First-principles data

[r2SCAN+rVV10] W-doped monoclinic HfO2 (P21/c) with 12.5% of cation sites doped and charge-compensating cation vacancies on 6.25% of cation sites, no applied stress, one SQS realization with cell contents Hf26W4O64 (remark: not checked against measurements): energy relative to the polar Pca21 phase = -47.7 meV per formula unit
[ωB97M-V//ωB97X-D3(BJ)] polar dissociation of an isolated TiHF molecule to TiF⁺ and H⁻ by electron impact (remark: not checked against measurements): thermochemical threshold energy at 0 K = 8.91 eV
[HSE06-D3(BJ)//r2SCAN+rVV10] amorphous Ta2O5 with 4.7×10¹⁴ OH/cm², reaction O-H* + HfCpCl3 → O-HfCl3* + CpH (HfCpCl3 = trichloro(cyclopentadienyl)hafnium), 1.27 nm² of surface per supercell (remark: r2SCAN+rVV10 missed its lab check on barriers; one patch of a glass that a learned potential made; other bonds change too; the slab has a lower form): transition-state energy (relative to the separated reactants) = -0.79 eV
[PBEsol ΔSCF on r2SCAN+rVV10 geometries] AlN(10-10) (clean surface), surface Al atom (bonded to 3 N, and to F of the adsorbate; 0.1 Å below the adsorbate-free surface's top heavy atom) beside intact adsorbed SF6, 1.08 nm⁻² coverage (remark: its lab check passed, but had no case like this; at best metastable, as a reacted form is lower): core-level Al 2p3/2 binding-energy shift (relative to the substrate's own line) = 0.85 eV
[r2SCAN on HSE06 geometries] cubic diamond (C), vacancy–H defect pair (v_{C}–H_{i}), charge 0, spin 3/2, about C3v symmetry, nucleus: C with 1 H at 1.12 Å and 3 C at 1.52 Å, 2.73 Å from the atom with the most spin (remark: a state with opposed spins is lower; not HSE06's ground state): net spin on the atom (in its Voronoi cell) = 0.115 electrons
[PBE0-D3(BJ)//ωB97X-D3(BJ)] H-loss channel forming Sn(NH2)2⁻ in DEA to gaseous SnH(NH2)2 (remark: not checked against measurements): thermochemical threshold energy at 0 K = 0.93 eV
[rev-vdW-DF2] solid Sn(S2CNEt2)2(Me)2, molecular solid, space group: C2/c, formula units per primitive cell: 6 (remark: this method missed its lab check on differences between like compounds): change in zero-point energy on sublimation = -3.0 kJ/mol
[HSE06 ΔSCF on r2SCAN+rVV10 geometries] Si0.5Ge0.5(100)(2×1) surface with one hydrogen atom bonded to each end of every dimer, C atom (in C9H24HfN3; bonded to 3 H and C; one of 3 alike) of the adsorbed product of the step Si-H* + Hf(NEtMe)4 → Si-Hf(NEtMe)3* + HNEtMe, 0.82 nm⁻² coverage (remark: not checked against measurements; one random arrangement of the alloy; the product may have lower forms): core-level C 1s binding-energy shift (relative to C bonded to 3 H and C in gaseous Hf(NEtMe)4) = -0.26 eV
[PBE0-D3(BJ)//ωB97X-D3(BJ)] gas-phase dissociation Hf(NMe2)3(OiPr) → Hf(NMe2)3 + OiPr (remark: not checked against measurements): bond dissociation energy at 0 K = 5.17 eV
[a collision-limit estimate on r2SCAN-D4//PBE0-D3(BJ)] gas-phase reaction Sr(NEt2)2 → Sr(NEt2) + NEt2 (remark: not checked against measurements): log10 of an upper bound on the high-pressure rate constant in s⁻¹ (200 °C) = -8.4, log10 of an upper bound on the high-pressure rate constant in s⁻¹ (300 °C) = -3.7, log10 of an upper bound on the high-pressure rate constant in s⁻¹ (400 °C) = -0.3
[r2SCAN+rVV10] rutile TiO2, (001) film clamped to the lattice of IrO2, space group P42/mnm (remark: not checked against measurements): strain energy relative to the stress-free cell = 45.6 meV per formula unit, mean in-plane stress (positive if tensile) = -10.2 GPa, imposed biaxial strain (positive if tensile) = -2.40 %
[LAK on r2SCAN geometries] amorphous indium-zinc oxide (2:1 In:Zn), O atom (bonded to 2 In and 2 Zn; 2.73 Å from the defect) at interstitial H (charge -1; as a hydroxyl; nearest metals Zn at 2.5 Å, Zn at 2.6 Å, In at 2.6 Å, In at 2.6 Å and In at 2.8 Å) (remark: such values missed their lab check; a learned potential made the glass; it may ionize in a larger cell; metals trap two of the electrons, and in HSE06 such forms are almost never as stable as charge +1; includes a lasting rearrangement of the glass): quadrupole coupling C_Q of ¹⁷O = 1.68 MHz
[optB86b-vdW on r2SCAN geometries] AlRu [Pm-3m, No. 221], Co-for-Al substitution (Co_{Al}), element-rich limits at μi = μi(pure element) or where a vacancy formation energy reaches zero, other compounds neglected (remark: not checked against measurements): solution energy (Ru-rich, Co from bulk Co) = 0.74 eV, solution energy (Al-rich, Co from bulk Co) = 2.00 eV
[optB88-vdW//rev-vdW-DF2] CH3CH(CH3)NC(CH3)(O)NCH(CH3)CH3 adsorbed on Cu(111) (remark: the same calculation in rev-vdW-DF2 missed its lab check): formation energy (against CH4(g), NH3(g), H2O(g) and H2(g)) = 7.73 eV
[HISS + transition-state theory with a kT/h prefactor] a Si dangling bond (backed by two O and one Si) near the interface of SiO2 on Si(110), 1.4 Å into the amorphous SiO2 from interface 1, total charge +1, reaction: Si-H + H in a bond of the channel → bare Si + H2 (remark: one path at one site in one model; the same calculation in HSE06 missed its lab check): log10 of the zero-point-corrected forward rate per second (at 125 °C) = -6.2, log10 of the zero-point-corrected forward rate per second (at 400 °C) = 1.9, log10 of the zero-point-corrected reverse rate per second (at 125 °C) = -3.4, log10 of the zero-point-corrected reverse rate per second (at 400 °C) = 3.5
[rev-vdW-DF2] PH3(ads) → PH2(ads) + H(ads) on Si-terminated PtSi(011) (axes b < a < c): P-H distance in the transition state (breaking bond) = 1.69 Å, magnitude of the transition state's imaginary frequency (rigid slab) = 1001 cm-1, net Bader charge on the adsorbate in the transition state = -0.25 e, zero-point correction to the forward barrier = -0.13 eV
[r2SCAN+rVV10] vacancy-compensated Al-doped ZrO2 (monoclinic, P21/c) with 6.25% Al on cation sites and 1.56% vacancies on O sites, film constrained in plane to the (001) net of the polar phase, biaxially strained by -3%, own lowest-energy orientation, alloy modeled by one Zr30Al2O63 SQS: effective coordination number of Al = 5.3, mean bond length of Al = 1.909 Å, effective coordination number of Zr = 6.4, mean bond length of Zr = 2.109 Å, effective coordination number of O = 3.3, mean bond length of O = 2.095 Å
[RPBE on rescaled rev-vdW-DF2 geometries] (111) face of molybdenum with one boron atom incorporated substitutionally in its first atomic layer (remark: the same calculation in rev-vdW-DF2 missed its lab check on pure metals): substitution energy (B taken from gaseous BH3 minus 3/2 H2, Mo returned to solid Mo) = -0.94 eV, segregation energy (from the like site 5.2 Å deep, negative if this site is favored) = -2.29 eV
[B2GP-PLYP-D3(BJ)//ωB97X-D3(BJ)] the gas-phase dissociative ionization e⁻ + SiH2(CO) → SiH2 + CO⁺ + 2 e⁻ (remark: not checked against measurements): thermochemical threshold energy at 0 K = 15.07 eV
[transition-state theory on HSE06-D3(BJ)//r2SCAN+rVV10] Cu2O(100) surface bearing 5.6 bridging OH groups per nm², representing the native oxide of copper, MoCl5 adsorbed, 1.43 nm² slab cell, gas phase at 10 Pa (remark: not checked against measurements; an electron probably moves on adsorption; includes a rearrangement of the surface; its electronic state is in doubt): log10 of the equilibrium fractional coverage by the intact molecule, ignoring reactions (250 °C) = 0.0
[RPBE//r2SCAN+rVV10] adatom-bearing Co(0001), reaction Co* + PF3(g) → Co(PF3)(g) at the added Co atom (originally bonded to 3 Co), periodic surface cell, 1.31 nm² in area (remark: not checked against measurements; another spin state is close in energy): overall reaction energy per atom removed = 2.32 eV
[DFT-PBEsol] polar orthorhombic (Pca21) HfO2 with Ba on 6.25% of the cation sites and compensating vacancies on 3.12% of the O sites, stress-free, one quasi-random Hf30Ba2O62 cell (remark: not checked against measurements): Hill bulk modulus = 186 GPa, Hill shear modulus = 96 GPa
[r2SCAN+rVV10] pseudomorphic rhenium on a bare TiC (100) surface, 2 ML coverage: work function = 4.49 eV, shortest distance from the first layer to substrate C = 2.08 Å, Bader charge per atom of the first layer = 0.18 e, magnitude of the top layer's Hirshfeld spin moment per atom = 0.00 μB, top layer's d-band centre relative to the Fermi level = -0.90 eV
[r2SCAN + Boltzmann transport with a constant mean free path] Al3Hf2 [Fdd2, No. 43], r2SCAN cell and atomic positions, with b > a > c (remark: not checked against measurements): transverse orbital magnetoresistance Δρ/ρ (averaged over three axes, with field times mean free path at 100 T nm) = 1.6 %, transverse orbital magnetoresistance Δρ/ρ (averaged over three axes, with field times mean free path at 1000 T nm) = 44 %, longitudinal orbital magnetoresistance Δρ/ρ (averaged over three axes, with field times mean free path at 100 T nm) = 0.58 %, longitudinal orbital magnetoresistance Δρ/ρ (averaged over three axes, with field times mean free path at 1000 T nm) = 16 %